Computed values

| Formula | Symmetry | System | Theory | Remark | Result |
|---|---|---|---|---|---|
| PbNiLu | P6̄2m | crystal structure from r2SCAN | HSE06 + Boltzmann transport with a constant mean free path | not checked against measurements | transverse orbital magnetoresistance Δρ/ρ at Bλ = 100 T nm (averaged over three axes) 1.3 %; transverse orbital magnetoresistance Δρ/ρ at Bλ = 1000 T nm (averaged over three axes) 38 %; orbital Δρ_∥/ρ_0 averaged over three axes at Bℓ = 100 T·nm 0.61 %; orbital Δρ_∥/ρ_0 averaged over three axes at Bℓ = 1000 T·nm 15 % |
| bare Mo(110) slab | - | reaction [C5H7O2]* + Ru(EtCp)2 → EtCp* + [C5H7O2]Ru(EtCp)* (Ru(EtCp)2 = bis(ethylcyclopentadienyl)ruthenium) at a full inhibitor layer of acetylacetone (enol) (bound by Hacac → C5H7O2* + ½ H2; 3.3 per nm²), less one molecule per cell,, supercell area 1.54 nm², p_gas = 10 Pa | transition-state theory on rev-vdW-DF2//r2SCAN+rVV10 | not checked against measurements; from a constrained structure, not a true saddle; the final products' energy is unknown; the reference layer relaxed to a lower form; with estimated vibrations | log10 of the net turnover frequency in s⁻¹ at 150 °C, neglecting competing reactions -50.7; log10 of the net turnover frequency in s⁻¹ at 250 °C, neglecting competing reactions -41.4; log10 of the net turnover frequency in s⁻¹ at 350 °C, neglecting competing reactions -34.9 |
| reaction Ni(dmap)* → Ni(CH3N(CH3)CH2C(CH3)O)* + H* on Ni-terminated δ-Ni2Si(100) (axes b < a < c) | - | dmap: 1-dimethylamino-2-propoxide | r2SCAN+rVV10//rev-vdW-DF2 | the same calculation in rev-vdW-DF2 missed its lab check | E_TS − E_IS, with the adsorbed reactant as initial state 0.79 eV |
| the gas-phase ion-pair formation e⁻ + Ni(CO)2(NH3) → Ni(CO)2⁻ + NH3⁺ + e⁻ | - | - | PBE0-D3(BJ)//ωB97X-D3(BJ) | not checked against measurements; the double hybrid and the other functionals disagree | thermochemical threshold at 0 K 10.28 eV |
| low-density a-InGaZnO₄ (ρ = 4.75 g/cm³) | - | In atom (bonded to 5 O; to 6 O without the defect; 3.20 Å from the defect) at an O vacancy holding two H (charge 0; as two H on metals; the missing O was bonded to 2 In and 1 Zn; nearest metals In at 2.1 Å, In at 2.5 Å, Zn at 2.5 Å, Zn at 2.6 Å and Zn at 3.7 Å) | r2SCAN meta-GGA | such values missed their lab check, which had only other elements; a learned potential made the glass | ¹¹⁵In quadrupole coupling C_Q (eQV_zz/h) 109 MHz; EFG asymmetry parameter η 0.61 |
| AlTaNi₂ | Fm3̄m | J ∥ [11̄0] on (110), single crystal, Fuchs-Sondheimer-type diffuse surfaces with p = 0 | RPBE + a Boltzmann size-effect model | not checked against measurements; its bulk resistivity comes from a calculation that missed its lab check; the lattice has imaginary phonons at 295 K in one or more functionals | line resistivity at 295 K (5 nm CD, aspect ratio 1) 87.7 uOhm cm; line resistivity at 295 K (10 nm CD, aspect ratio 1) 74.0 uOhm cm; line resistivity at 295 K (20 nm CD, aspect ratio 1) 67.7 uOhm cm |
| gas-phase dissociative ionization e⁻ + MoCpF2 → MoF2 + Cp⁺ + 2 e⁻ | - | - | ωB97M-V//ωB97X-D3(BJ) | not checked against measurements; a ground state's spin is unsure | thermochemical threshold at 0 K 11.89 eV |
| AgTaO₃ with the ilmenite structure | - | unstressed P1̄ structure | HSE06 on r2SCAN+rVV10 geometries | not checked against measurements; the ilmenite-type cell's phonons weren't tested | calculated E_g 4.06 eV |
| SiO₂(101) (α-cristobalite, 4.9 single silanols/nm²) | - | band of the O-H stretch of OH bonded to Si (one mode per cell) at the reacting site after the step O-H* + SiH3(NiPr2) → O-SiH3* + HNiPr2, cell area 1.6 nm² | r2SCAN+rVV10 | such values missed their lab check in r2SCAN+rVV10; the product may have lower forms | harm. freq. 3806 cm⁻¹; fundamental frequency in the Morse oscillator model 3618 cm⁻¹; harmonic frequency with H replaced by D 2772 cm⁻¹ |
| amorphous oxide with a metal composition of In:Ga:Zn = 3:1:2 | - | Zn atom (bonded to 4 O at 1.92 to 2.14 Å), quenched, defect-free, sample ID 5 | LAK on r2SCAN geometries | such values missed their lab check; a learned potential made the glass | zinc-67 quadrupolar coupling C_Q 27.4 MHz |
| TiO₂/GeO₂ superlattice (rutile phase, (100) stacking) | - | (m, n) = (7, 1) cation layers, stress σ = 0, space group P2/m | DD-PBE0 on r2SCAN+rVV10 geometries | not checked against measurements | calculated E_g 2.99 eV |
| the aqueous cleavage of the Si-Si bond of SiH3-SiH3 (a cluster model of silicon) by water (helped by F⁻) | - | 3 further explicit waters, etchant at 1 mol/L, an alternative to the lowest path found, associative path | LC-ωPBE-D3(BJ)/SMD//B3LYP-D4 | this method missed its lab check | Gibbs free energy barrier at 25 °C (largest rise from the reactants or any preceding minimum) 115.6 kJ mol⁻¹ |
| Cu substituting for Ru at the RuAl(110)/Si-terminated 3C-SiC(111) coincidence interface | - | area per solute 1.64 nm², supercell with 13:20 surface cells, rotation angle 16.1°, in-plane strains in SiC of 0.8% and -1.3% | RPBE | not checked against measurements; an idealized interface, with no sites tried inside the SiC | minimum segregation energy over all sites, relative to a substitutional site in bulk RuAl (negative if bound) -0.35 eV |
| H2 adsorbed on Rh(111) precovered with 6.0 I per nm² | - | 1.01 nm² cell | r2SCAN+rVV10//rev-vdW-DF2 | the same calculation in rev-vdW-DF2 missed its lab check on clean surfaces; the slab's lower magnetic state isn't used | E_ad (negative = bound) -0.46 eV |
| loss of Cl⁻ from NHCl₂ on gas-phase electron attachment to leave neutral NHCl | - | - | CCSD(T)//ωB97X-D3(BJ) | not checked against measurements | thermochemical threshold at 0 K -1.56 eV |
| HNEt2 adsorbed on bare Ge(100), with buckled dimers (p(2×2)) | - | coverage 0.78 per nm², intact | rev-vdW-DF2//r2SCAN+rVV10 | the same calculation in r2SCAN+rVV10 missed its lab check | energy of adsorption, negative when adsorption is favorable -1.35 eV |